DFT results

According to transition-state theory on RPBE//r²SCAN+rVV10, the reaction GaCH3* → Ga* + CH3* (decomposition of an adsorbed fragment; the group's CH3 moves to a surface Ge atom that is two bonds from its site) bridging the two atoms of one dimer (Ge and Ge) on otherwise bare Si(001)-2×1 with a single-atomic-layer Ge termination (2.36 nm² cell) (remark: r2SCAN+rVV10 missed its lab check on barriers; the surface rearranged as it relaxed) has a log10 of the rate constant of crossing the barrier in s⁻¹ (from the start of the path, 400 °C) of 6.3, a log10 of the rate constant of crossing the barrier in s⁻¹ (from the start of the path, 600 °C) of 7.8, a log10 of the rate constant of crossing the barrier in s⁻¹ (from the start of the path, 800 °C) of 8.7 and a log10 of the rate constant of crossing the barrier in s⁻¹ (from the start of the path, 1000 °C) of 9.3.